Calculated properties

When CaNi$_4$Ge$_2$ (P4$_2$/mnm) is calculated with DFT (r2SCAN), the density of states at the Fermi level is 0.61 per eV per atom.
We ran DFT (r2SCAN) on CaMgAg4 (F-43m) and found that its density of states at the Fermi level is 0.47 per eV per atom.
When VCrFe2 (Cmm2) is calculated with DFT (r2SCAN), the density of states at the Fermi level is 0.71 per eV per atom.
When Y$_3$PtSi$_3$ (C2/m) is calculated with DFT (r2SCAN), the density of states at the Fermi level is 0.53 per eV per atom.
We ran DFT (r2SCAN) on NiRh$_2$Zn$_4$ (I4/mmm) and found that its density of states at the Fermi level is 0.17 per eV per atom.
When Y$_6$P$_2$Te$_3$S (C2/m) is calculated with r²SCAN+rVV10, the density of states at the Fermi level is 0.37 per eV per atom.
We ran DFT (r2SCAN) on Ba2Ca2Mg15 (R-3m) and found that its density of states at the Fermi level is 0.54 per eV per atom.
When Pd$_8$GaAs$_2$ (Immm) is calculated with DFT (r2SCAN), the density of states at the Fermi level is 0.34 per eV per atom.
We ran DFT (r2SCAN) on YPd$_5$Sn$_2$ (Immm) and found that its density of states at the Fermi level is 0.40 per eV per atom.
We ran DFT (r2SCAN) on Pt$_3$SnSb$_5$ (P2/m) and found that its density of states at the Fermi level is 0.22 per eV per atom.
When Sc$_2$HfAs$_3$ (I4/mmm) is calculated with DFT (r2SCAN), the density of states at the Fermi level is 0.25 per eV per atom.
We ran DFT (r2SCAN) on Sr$_2$Pt$_4$SnSi$_3$ (P-4m2) and found that its density of states at the Fermi level is 0.39 per eV per atom.
We ran DFT (r2SCAN) on Ni2MnGe (Cmcm) and found that its density of states at the Fermi level is 0.30 per eV per atom.
We ran DFT (r2SCAN) on Ba$_2$AgTl$_3$ (Cm) and found that its density of states at the Fermi level is 0.60 per eV per atom.
We ran DFT (r2SCAN) on LaMg$_2$Ni$_9$ (R-3m) and found that its density of states at the Fermi level is 0.67 per eV per atom.
We ran DFT (r2SCAN) on Ag15Al4Sn (P4/mmm) and found that its density of states at the Fermi level is 0.29 per eV per atom.
We ran DFT (r2SCAN) on Ir5Al6 (Immm) and found that its density of states at the Fermi level is 0.23 per eV per atom.
We ran r²SCAN+rVV10 on Ce$_5$Sb$_3$ (P6$_3$/mcm) and found that its density of states at the Fermi level is 0.58 per eV per atom.
We ran DFT (r2SCAN) on Sc8PTe3Se3 (R-3m) and found that its density of states at the Fermi level is 0.43 per eV per atom.
We ran DFT (r2SCAN) on Zr$_2$Ni$_4$GaAl (P-3m1) and found that its density of states at the Fermi level is 0.68 per eV per atom.
We ran DFT (r2SCAN) on ZrCuAgAl (F-43m) and found that its density of states at the Fermi level is 0.32 per eV per atom.
When WMoTeSeS$_2$ (P3m1) is calculated with r²SCAN+rVV10, the density of states at the Fermi level is 0.052 per eV per atom.
When KRh2O4 (Pm) is calculated with DFT (r2SCAN), the density of states at the Fermi level is 0.45 per eV per atom.
We ran DFT (r2SCAN) on UMn$_4$Al$_8$ (I4/mmm) and found that its density of states at the Fermi level is 0.44 per eV per atom.
We ran DFT (r2SCAN) on RhZnGa (C2/m) and found that its density of states at the Fermi level is 0.32 per eV per atom.
We ran DFT (r2SCAN) on Au$_5$ZnAl$_2$ (C2/c) and found that its density of states at the Fermi level is 0.30 per eV per atom.
When BaYPd$_2$P$_2$ (P-3m1) is calculated with DFT (r2SCAN), the density of states at the Fermi level is 0.22 per eV per atom.
When YZrCu$_4$ (P4/mmm) is calculated with DFT (r2SCAN), the density of states at the Fermi level is 0.32 per eV per atom.
We ran DFT (r2SCAN) on TaTcSi (P-62m) and found that its density of states at the Fermi level is 0.68 per eV per atom.
When La$_2$NiPd$_3$Al$_4$ (P-4m2) is calculated with DFT (r2SCAN), the density of states at the Fermi level is 0.71 per eV per atom.
We ran DFT (r2SCAN) on Ca$_2$Ni$_4$InSn$_3$ (P-4m2) and found that its density of states at the Fermi level is 0.59 per eV per atom.
When MnIr3 (Pmmm) is calculated with DFT (r2SCAN), the density of states at the Fermi level is 0.73 per eV per atom.